DFT results

We ran r2SCAN on zinc chromate(VI) [P2/c] and found that its mean distance from the Cr site to its 6 nearest neighbours is 1.849 Å.
We ran r2SCAN on CrS4Sc2 [C2/m] and found that its mean distance from the Cr site to its 6 nearest neighbours is 2.551 Å.